First-principles data

When ordered Mg0.5Zn0.5V2O5 (space group Amm2, orthorhombic) is calculated with HSE, the largest sphere-integrated V moment magnitude is 0.71 Bohr magnetons. We ran r2SCAN+rVV10 on C2H8Cl2MnN4O2 (space group Iba2, orthorhombic) and found that its per-atom electron population of the occupied Mn(3d) states is 5.2, its VBM-referenced center of mass of the occupied Mn 3d partial DOS is -1.97 eV, its per-atom electron population of the occupied C(2p) states is 1.6, its VBM-referenced center of mass of the occupied C 2p partial DOS is -7.47 eV, its per-atom electron population of the occupied O(2p) states is 4.8 and its VBM-referenced center of mass of the occupied O 2p partial DOS is -4.47 eV. When Nb2RhPt (space group I4/mmm, tetragonal) is calculated with r²SCAN, the plasma frequency is 7.10 eV, the Fermi-surface rms average of v_F is 6.49 ×10⁵ m/s, the product of electrical resistivity ρ and carrier mean free path λ is 6.82 ×10⁻¹⁶ Ω m², the lowest Drude plasma frequency is 6.97 eV, the maximum Drude plasma frequency is 7.36 eV and the resistivity × MFP along the best axis is 6.70 ×10⁻¹⁶ Ω m². We ran r²SCAN on Pd5Ge3 (space group C2/c) and found that its per-atom electron population of the occupied Pd(4d) states is 9.3, its normalized first moment of the occupied Pd 4d projected density of states about E_F is -3.54 eV, its per-atom electron population of the occupied Ge(4s) states is 1.4, its normalized first moment of the occupied Ge 4s projected density of states about E_F is -9.36 eV, its per-atom electron population of the occupied Ge(4p) states is 2.7 and its normalized first moment of the occupied Ge 4p projected density of states about E_F is -4.15 eV. We ran r²SCAN on Ba3ScNb2O9 (space group P-3m1, trigonal) and found that its absorptive part of the interband relative permittivity at 0.5 eV is 0.41, its absorptive part of the interband relative permittivity at 0.75 eV is 0.10, its absorptive part of the interband relative permittivity at 1 eV is 0.05, its absorptive part of the interband relative permittivity at 1.25 eV is 0.37, its absorptive part of the interband relative permittivity at 1.5 eV is 0.67 and its absorptive part of the interband relative permittivity at 2 eV is 0.14. We ran r2SCAN+rVV10 on Ag2Hg2I3 (space group C2/m, monoclinic) and found that its Ag 4d partial density of states at the Fermi level per eV per Ag atom is 0.008, its Hg 5d partial density of states at the Fermi level per eV per Hg atom is 0.007 and its I 5p partial density of states at the Fermi level per eV per I atom is 0.064. We ran r2SCAN+U+rVV10 shifted to the HSE06 gap on Cs2AgVCl6 (space group C2/m, monoclinic) and found that its computed absorption onset energy minus bandgap is 0.06 eV, its direct absorption edge (α = 10 μm⁻¹) is 4.38 eV, its absorption coefficient at 589 nm from direct transitions is 0.00 per μm and its maximum theoretical PV efficiency for a 0.5-micrometer-thick absorber (direct absorption only) is 7.0 %. When Na2Pd(NO2)4 (space group Pna21) is calculated with r²SCAN, the heat of formation is -0.68 eV atom⁻¹. We ran r²SCAN on RbSb(AsO4)2 (space group P-3, trigonal) and found that its avg. Bader vol. (Rb) is 28.6 Å³, its avg. Bader vol. (Sb) is 8.6 Å³, its avg. Bader vol. (As) is 8.0 Å³ and its avg. Bader vol. (O) is 16.5 Å³. When AcRhPuO6 (space group P312, trigonal) is calculated with r2SCAN shifted to the HSE06 gap, the static refractive index n(0) is 2.45, the electronic dielectric constant is 6.00, the refractive index at 589 nm is 2.56, the birefringence Δn at long wavelengths is 0.382, the optical anisotropy Δn (589 nm) is 0.458 and the direct absorption edge (α = 1 μm⁻¹) is 1.92 eV. We ran r²SCAN on Mg3Pd (space group P63/mmc, hexagonal) (remark: metallic, and in good metals electrons carry most of the heat) and found that its Pugh ratio (K/G) is 3.26, its longitudinal sound velocity is 4.83 km s⁻¹, its S-wave velocity V_S is 2.26 km s⁻¹, its Debye-averaged speed of sound is 2.54 km s⁻¹, its θ_D is 281 K and its minimum lattice thermal conductivity is 0.72 W m-1 K-1. We ran r2SCAN+rVV10 on C13H13Cl2CuN3OS (space group P-1, triclinic) and found that its average N Bader charge is -1.33 e, its average H Bader charge is 0.14 e, its average Cu Bader charge is 1.09 e, its average C Bader charge is 0.27 e, its average O Bader charge is -1.23 e and its average S Bader charge is 0.04 e.